DFT results

Within SevenNet-l3i5 (machine-learned potential), a freestanding sheet of ordered UO$_{2}$Br$_{0.75}$Cl$_{0.25}$ is found to have a mixing enthalpy ΔH$_{mix}$ with respect to UO$_{2}$Br and UO$_{2}$Cl in the same 2D structure of 0.194 meV/atom.